| Crystal | Case | Functional | Remark | abs(E_vac(top face) − E_vac(bottom face)) [eV] |
|---|---|---|---|---|
| t-Hf0.5Zr0.5O2 (112) slab in vacuum (P42/nmc, 8 cation layers) | orientation given in the axes of a 3.6 × 3.6 × 5.2 Å cell, Hf planes alternating with Zr planes, 2 H2O per surface, in-plane cell area 37 Å² | LDA on r²SCAN+rVV10 geometries | not checked against measurements; it may have no barrier to the lower form; sensitive to the arrangement of H; only metastable | 0.00 |